Calculations on RuCo2NiRh2Al6 (Pmm2) with PBEsol yield a K0 of 200 GPa.